Simulation summary

Formula; Space group; Theory; Volume [Å³ per atom]
nickel(III) fluoride; R3̄, rhombohedral; r2SCAN+U; 10.7